DFT results

[DFT-PBEsol] CoMoNi2Si5 (space group I-4m2, No. 119), neutral Mo antisite on the Co site, 45-site supercell, all Δμ = 0 relative to the elemental phases: defect formation energy = 2.23 eV
[DFT (LDA)] PdSe3Sn (space group P2_1/m, No. 11) (remark: doubtful: it includes the strain energy of another functional's geometry): energy of formation = -0.34 eV/atom
[v2-sregTM] (010) Sn2SrZn2 surface (space group P2_1/m, No. 11), film thickness 6.8 Å: work function = 4.06 eV
[DFT-PBEsol] SrPbCdO2Cl2 (space group Cm), I substituting for Cl (next to 2 Cd and 2 Sr), 1 in 8: substitution energy = 0.95 eV
[DFT-r2SCAN] (010) SbSc3Se2 surface (space group C2/c, No. 15), film thickness 17.6 Å: mean distance to the nearest neighbour = 2.729 Å, distance between the film's outermost nuclei = 16.54 Å, shortest distance between two atoms = 2.601 Å
[MS0] (100) BeSiTe4Tl2 surface (space group I-42m, No. 121), film thickness 4.2 Å: electron affinity = 4.71 eV
[DFT-HSE06] (110) Br6Cs2Ge surface (space group Fm-3m, No. 225), film thickness 3.8 Å: ionization energy = 7.02 eV
[DFT-PBEsol] Fe2RuSc3Si3 (space group Amm2, No. 38): volume = 14.4 Å³/atom
[vdW-DF3-opt1] TaNbC (space group Pmc21): density of states within about 0.4 eV of the Fermi level = 0.363 states/eV per atom, energy of mixing from Nb2C and Ta2C in the Pnma structure = -2.400 meV/atom
[MACE-MPA-0 (machine-learned potential)] MgSc2O (space group R3m), (11-20) surface, 8.0 Å film: surface energy = 1.11 J/m2
[DFT-r2SCAN] Ge3Sc2Si3 (space group C2/m, No. 12): bulk modulus = 91 GPa
[DFT-PBEsol] AuSb2Sn (space group I-42d, No. 122), neutral O interstitial, periodic cell with 32 atoms: density of states within about 0.4 eV of the Fermi level = 0.406 states/eV per atom
[DFT-PBEsol] CuPt2 (space group P3m1, No. 156), Au on the Cu site (next to 3 Cu and 9 Pt), 1 out of 12: substitution energy = 0.34 eV
[PET-OMAD-S (machine-learned potential)] NbS5Ta (space group C2, No. 5): bulk modulus = 41 GPa
[DFT-PBEsol] Pb7S5Se2 (space group P-1), (110) surface, 8.2 Å film: surface energy = 0.44 J/m2
[PET-OMAD-S (machine-learned potential)] AuSnBi (space group F-43m), (110) surface, 12.1 Å film: surface energy = 0.44 J/m2
[DFT-HSE06] (11-20) CuGa2LaPt4 surface (space group R-3m, No. 166), film thickness 8.5 Å (remark: doubtful: it includes the strain energy of another functional's geometry): surface energy = 1.33 J/m2
[DFT-r2SCAN] Cr4FeMgO8 (space group Imm2, No. 44), neutral Cr monovacancy (site 2 of 2), 28-site supercell, all Δμ = 0 relative to the elemental phases: defect formation energy = 4.42 eV
[BEEF-vdW] Fe3O4 (space group Amm2): density of states within about 0.4 eV of the Fermi level = 0.534 states/eV per atom, largest spin moment on one atom = 3.647 μB; vs observed: Fe3O4 (Fd-3m): ordered moment 3.82 μB (single crystal, for Fe, 298 K, A (tetrahedral) site, 1.2% Ti, room temperature uncertain)
[HSE12+SOC] Nb2Se6Ti, Cl on the Se site (next to 1 Nb and 2 Ti) in a sheet, 1 out of 18: work function = 5.18 eV
[optB86b-vdW] NNbZr (space group P4/nmm, No. 129): density of states within about 0.2 eV of the Fermi level = 0.479 states/eV per atom
[r2SCAN+D3(BJ)] InO3Sb (space group R-3, No. 148): volume = 16.6 Å³/atom
[DFT (LDA)] Ta2NbW3C6 (space group Cm): density of states within about 0.4 eV of the Fermi level = 0.514 states/eV per atom
[PET-OMAD-S (machine-learned potential)] Cs2CuBrCl6 (space group I4/mmm): lowest optical phonon at the zone centre (negative if imaginary) = 30.78 cm⁻¹